Computed values

r2SCAN+rVV10 run on Sc2NbPt6Ni3 (C2/m) finished: average DOS within approximately ±0.4 eV of the Fermi level = 0.471 states/eV per atom, enthalpy of mixing ΔH_mix from the P4/mmm end members ScPt₂Ni and NbPt₂Ni = -66.29 meV/atom